Task: estimate the HSE result for Ca on Ga's site next to interstitial Li in β-Ga2O3 (C2/m) (charge +1, spin 1/2, on the Ga site with 6 O at a mean 2.00 Å, about C1 symmetry, nucleus: O with 2 Ga at 1.91 to 2.07 Å and 1 Ca at 2.31 Å, with the most spin).
Answer: isotropic ¹⁷O hyperfine coupling a -56.1 MHz, axial ¹⁷O hyperfine coupling b (A∥ = a + 2b) -127 MHz, quadrupole coupling eQVzz/h of ¹⁷O -14.2 MHz, field-gradient asymmetry η 0.56, net spin on the atom (in its Voronoi cell) 0.852 electrons and net s spin on the atom (in its PAW sphere) 0.013 electrons

Q: What does DD-PBE0 on HSE06 geometries give for Sn on Hf's site next to Y on Hf's site in monoclinic HfO2 (P21/c) (charge +1, spin 1, about C1 symmetry, nucleus: O with 1 Sn at 2.01 Å, 1 Hf at 2.10 Å, 1 O at 2.25 Å and 1 Y at 2.38 Å, 3.02 Å from the atom with the most spin)?
A: The isotropic ¹⁷O hyperfine coupling a is -19.5 MHz, the axial ¹⁷O hyperfine coupling b (A∥ = a + 2b) is -27.7 MHz, the quadrupole coupling eQVzz/h of ¹⁷O is 6.15 MHz and the net spin on the atom (in its Voronoi cell) is 0.349 electrons.

Task: estimate the r2SCAN on HSE06 geometries result for the complex formed by F incorporated on the O sublattice and Si incorporated on the Zr sublattice (F_O–Si_Zr) in monoclinic zirconium oxide (No. 14) (charge 0, spin 1/2, on the O site with 4 Zr at a mean 2.21 Å, about C1 symmetry, nucleus: O with 1 Si at 1.66 Å and 2 Zr at 2.13 to 2.22 Å, 1.66 Å from the atom with the most spin) (remark: this charge is never the stable one; in a test radical the isotropic part was over 25% off the all-electron value).
Answer: isotropic ¹⁷O hyperfine coupling a -63.0 MHz and axial ¹⁷O hyperfine coupling b (A∥ = a + 2b) -8.50 MHz

Q: What does HSE give for the complex formed by S incorporated on the O sublattice and Zr incorporated on the Si sublattice (S_O–Zr_Si) in α-quartz silicon dioxide (charge +3, spin 1/2, about C1 symmetry, nucleus: O with 2 Si at 1.59 to 1.64 Å, 3.01 Å from the atom with the most spin)?
A: The isotropic ¹⁷O hyperfine coupling a is -5.80 MHz, the axial ¹⁷O hyperfine coupling b (A∥ = a + 2b) is -1.84 MHz, the quadrupole coupling eQVzz/h of ¹⁷O is -5.92 MHz, the field-gradient asymmetry η is 0.21, the net spin on the atom (in its Voronoi cell) is 0.011 electrons and the net s spin on the atom (in its PAW sphere) is 0.001 electrons.

Task: estimate the HSE result for the complex formed by N incorporated on the O sublattice and Ti incorporated on the Hf sublattice (N_O–Ti_Hf) in ordered Hf0.5Zr0.5O2 (No. 7) (polar orthorhombic phase, Hf and Zr in alternate (001) planes, charge 0, spin 1/2, on the O site with 2 Hf and 1 Zr at a mean 2.11 Å, about C1 symmetry, nucleus: O with 2 Zr at 2.03 to 2.15 Å and 1 Hf at 2.14 Å, 2.88 Å from the atom with the most spin) (remark: this charge is never the stable one).
Answer: isotropic ¹⁷O hyperfine coupling a -6.82 MHz, axial ¹⁷O hyperfine coupling b (A∥ = a + 2b) -3.07 MHz, quadrupole coupling eQVzz/h of ¹⁷O 1.88 MHz, field-gradient asymmetry η 0.83, net spin on the atom (in its Voronoi cell) 0.017 electrons and net s spin on the atom (in its PAW sphere) 0.001 electrons

Q: What does PBEsol on HSE06 geometries give for Sb on Y's site in cubic Y2O3 (Ia-3) (charge +1, spin 1/2, on the Y site with 6 O at a mean 2.28 Å, about C3 symmetry, nucleus: O with 1 Sb at 2.22 Å and 3 Y at 2.29 to 2.35 Å, 2.22 Å from the atom with the most spin, mean of 3 alike) (remark: this charge is never the stable one)?
A: The isotropic ¹⁷O hyperfine coupling a is -62.4 MHz, the axial ¹⁷O hyperfine coupling b (A∥ = a + 2b) is -15.2 MHz, the quadrupole coupling eQVzz/h of ¹⁷O is -3.88 MHz and the net spin on the atom (in its Voronoi cell) is 0.112 electrons.

Q: What does PBEsol on HSE06 geometries give for the complex formed by C incorporated on the Al sublattice and La incorporated on the Al sublattice (C_Al–La_Al) in corundum (aluminium oxide) (charge -2, spin 1/2, about C1 symmetry, nucleus: O with 3 Al at 1.77 to 1.83 Å, 2.43 Å from the atom with the most spin)?
A: The isotropic ¹⁷O hyperfine coupling a is -50.7 MHz, the axial ¹⁷O hyperfine coupling b (A∥ = a + 2b) is -10.8 MHz, the quadrupole coupling eQVzz/h of ¹⁷O is 3.11 MHz and the net spin on the atom (in its Voronoi cell) is 0.070 electrons.

Q: What does r2SCAN on HSE06 geometries give for Cr incorporated on the Ti sublattice (Cr_Ti) in anatase (titania) (charge -1, spin 3/2, about D2d symmetry, nucleus: O with 2 Ti at 1.90 to 1.91 Å and 1 Cr at 1.98 Å, 1.98 Å from the atom with the most spin, mean of 2 alike) (remark: in a test radical the isotropic part was over 25% off the all-electron value)?
A: The isotropic ¹⁷O hyperfine coupling a is 0.07 MHz and the axial ¹⁷O hyperfine coupling b (A∥ = a + 2b) is 1.04 MHz.

Q: What does PBEsol on HSE06 geometries give for the complex formed by F incorporated on the O sublattice and the Ge vacancy (F_O–V_Ge) in α-quartz germanium oxide (charge 0, spin 1/2, about C1 symmetry, nucleus: O with 1 Ge at 1.77 Å, with the most spin)?
A: The isotropic ¹⁷O hyperfine coupling a is -16.3 MHz, the axial ¹⁷O hyperfine coupling b (A∥ = a + 2b) is -114 MHz, the quadrupole coupling eQVzz/h of ¹⁷O is -11.4 MHz and the net spin on the atom (in its Voronoi cell) is 0.800 electrons.